Calculations on Mg2GeSiO6 [Cc] with SevenNet-0 (machine-learned potential) yield a minimum optical phonon frequency ω_min at the Γ point (imaginary modes negative) of 91.99 cm^-1.
With rVV10, we obtain for gamma-InSe [R3m, no. 160] (ε_biax = +1% in the (0001) plane) a minimum optical phonon frequency ω_min at the Γ point (imaginary modes negative) of 37.51 cm^-1.
Calculations on PaYO4 [I41/amd, no. 141] (ε_biax = +3% in the (001) plane) with r2SCAN meta-GGA yield a minimum optical phonon frequency ω_min at the Γ point (imaginary modes negative) of 123.1 cm^-1, an orientationally averaged electronic relative permittivity ε_r,∞ of 5.035, a long-wavelength index of refraction (isotropic average) of 2.244 and an extraordinary minus ordinary refractive index of 0.009.
Calculations on RbCdSb [P4/nmm] (+1.2% biaxial strain in the (001) plane) with PET-OMAD-S+D3(BJ) (machine-learned potential) yield a minimum optical phonon frequency ω_min at the Γ point (imaginary modes negative) of 39.04 cm^-1.